Calculated properties

We ran transition-state theory on rev-vdW-DF2//r2SCAN+rVV10 on the reaction PH3(g) → PH2* + H* (dissociative adsorption; PH2 goes to the Si atom and H to the Ge atom) at neighbouring atoms of two dimers in one row (bare Si and bare Ge) on clean Si(001)-2x1 (cell cross-section 2.36 nm² parallel to the surface) (remark: r2SCAN+rVV10 missed its lab check on barriers; a state with two lone dangling bonds may have a lower, spin-polarized form) and found that its log10 of the rate of crossing the barrier in s⁻¹ (from the gas at 1 Torr, per free site, 800 °C) is 4.5, its log10 of the rate of crossing the barrier in s⁻¹ (from the gas at 1 Torr, per free site, 1000 °C) is 4.2, its log10 of the rate constant of crossing the barrier in s⁻¹ (from the adsorbed state, 400 °C) is 8.7, its log10 of the rate constant of crossing the barrier in s⁻¹ (from the adsorbed state, 600 °C) is 9.6, its log10 of the rate constant of crossing the barrier in s⁻¹ (from the adsorbed state, 800 °C) is 10.1 and its log10 of the rate constant of crossing the barrier in s⁻¹ (from the adsorbed state, 1000 °C) is 10.5.